{"formula": "clean β-Ga2O3(010) surface", "case": "surface Ga atom (bonded to 4 O, and to N of the adsorbate; 0.2 Å below the adsorbate-free surface's top heavy atom) beside reacted SiMe2(NMe2)2 (split into C4H12NSi (on Ga and O) and C2H6N (on Ga)), 0.73 nm⁻² coverage", "xc": "PBEsol ΔSCF on r2SCAN+rVV10 geometries", "remark": "its lab check passed, but had no case like this; the surface is metastable, as it has a lower form; other products may be lower", "core-level Ga 2p3/2 binding-energy shift (relative to the substrate's own line) [eV]": 0.06}
{"formula": "zincblende gallium(III) arsenide", "sg": "F-43m, #216", "case": "complex formed by antisite As on the Ga sublattice and Ga-site B (AsGa–BGa), charge +1, spin 1/2, about Cs symmetry, nucleus: Ga with 4 As at 2.45 to 2.49 Å, 5.72 Å from the atom with the most spin", "xc": "PBEsol on HSE06 geometries", "net spin on the atom (in its Voronoi cell) [electrons]": 0.022}